Computed values

the reaction MoHCp2* → MoCp2* + H* on Si-terminated Mo3Si(110) | RPBE//rev-vdW-DF2 (remark: this method puts whole depositions too far uphill) | ΔrE for separately adsorbed species: 0.37 eV